Simulation summary

crystal	system	method	initial length of the N–Si bond to the surface [Å]	mean N-H bond length within the group (before the kick) [Å]	Q_Bader(group) before recoil [e]	q(N) of the kicked atom (Bader partitioning, before recoil) [e]	average Bader charge on the bonded Si neighbours prior to recoil [e]
rearranged form of α-cristobalite SiO2(101) with NH2	recoil ejection of NH2 from the surface, recoil group: whole NH₂, direction: outward normal, surface attachment: 1 N-Si bond, depth of group's N below highest atom: 0.89 Å, cell: 1.63 nm², temperature: 0 K	r²SCAN	1.70	1.02	-0.76	-1.68	3.20